| compound | space group | system | functional | remark | result |
|---|---|---|---|---|---|
| clean bixbyite Y2O3(111) surface | - | surface Y atom (bonded to 5 O, and to 2 O of the adsorbate; 1.1 Å below the adsorbate-free surface's top heavy atom) beside reacted hexafluoroacetylacetone (enol) (split into C5HF6O2 (on Y) and H (on O)), surface coverage 0.52 nm⁻² | r2SCAN on r2SCAN+rVV10 geometries | other products may be lower | ground-state partial charge on Y from Bader analysis 2.23 e; Bader charge on core-ionised Y, counting the hole's positive charge 2.55 e |
| molybdenum silicide (Mo3Si) | Pm-3n | vacancy-mediated migration of Y, replacing molybdenum, with a molybdenum-site vacancy as its partner | r2SCAN | - | net Bader charge of the Y atom in the transition state 1.26 e; magnetic moment of Y at the transition state 0 μB; defect relaxation volume in the saddle-point configuration 7.2 Å3; d_min(Y-Mo) at the TS 2.52 Å; d_min(Y-Si) at the TS 2.78 Å |